Simulation summary

compound  system  functional  TS bond length of the new Sn-Si bond [Å]  TS bond length of the new H-Si bond [Å]  saddle-point distance R(Sn···H) of the bond broken in the reaction [Å]
otherwise Cl-covered Si(001)-2×1  reaction SnH4(g) → SnH3* + H* (dissociative adsorption) at the two atoms of one dimer (bare Si and bare Si), 2.36 nm² cell  r2SCAN+rVV10  3.35  1.60  1.95